DFT results

DFT (PBEsol) predicts that ordered Si₀.₅Ge₀.₅O₂ in I4₁md has a direction-averaged hole mass mh (harmonic mean) of 1.251 m0, a GH of 161.6 GPa, a polycrystalline Young's modulus (Hill) of 400.9 GPa, a highest Gamma-point phonon wavenumber of the calculated cell of 878.8 cm⁻¹, an energy relative to the composition-weighted average of GeO₂ and SiO₂ in their P42/mnm forms of 24.49 meV atom⁻¹ and an isotropic Poisson ratio (VRH) of 0.240.